formula, symmetry, case, method, remark, γ_surf [J/m2]
matlockite-type SrFBr, P4/nmm, "(100) facet, film thickness 4.2 Å", PET-MAD-S 1.6 (machine-learned potential), -, 0.29
δ′-Ti₂N, -, "(001) facet, film thickness 4.4 Å", rev-vdW-DF2, doubtful: it includes the strain energy of another functional's geometry, 1.97
barium lithium osmium oxide Ba₂LiOsO₆, Fm-3m, "(110) facet, film thickness 5.7 Å", PBEsol, -, 0.67
intermetallic Li₂Sn₅, P4/mbm, "(100) facet, film thickness 5.1 Å", RPBE+D3, doubtful: it includes the strain energy of another functional's geometry, 0.57